Computed values

Formula  Space group  Theory  Result
V2Mn2FeB2  Pmmn  r2SCAN  formation energy from the elements -0.5 eV atom⁻¹
FeNiRh3Sn  I4/mmm  r2SCAN  highest magnetic moment on any atom 3.43 μ_B; μ_0M_s 0.80 T; magnitude of the spin polarization at the Fermi level 81 %; lowest energy among non-FM spin configurations, referenced to FM 1 meV per magnetic atom
Ba3Mn2O8  R-3m, no. 166  a search for the first decomposition (r2SCAN+U), in part estimated by learned potentials  first-stage gravimetric O2 release capacity 1.6 %
ScGaF6  R-3, no. 148  PBE  magnetization M 0.0 μB per atom
YPtZn2  Pmmn, no. 59  r2SCAN  magnetization M 0.0 μB per atom
YAu  Cmcm, no. 63  PBE  formation energy from the elements -0.9 eV atom⁻¹
Sr4CuZnW2O12  P4/m  r2SCAN  crystal density 6.95 g/cm³; decomposition energy ΔE_d (compound minus competing phases) 15 meV/atom; cohesive energy per atom 5.73 eV atom⁻¹
Y2NbReN6  Pc  r2SCAN  ε_elec from r2SCAN 11.75
ZrZn2Al2  Cmmm, no. 65  r2SCAN  compression modulus 107 GPa
NbAl3  Pm-3m, no. 221  r2SCAN  magnetization M 0.0 μB per atom
ThIBr  R3m  r2SCAN+D4  formation energy from the elements -1.4 eV atom⁻¹
BaAu  Pnma, no. 62  r2SCAN  magnetization M 0.0 μB per atom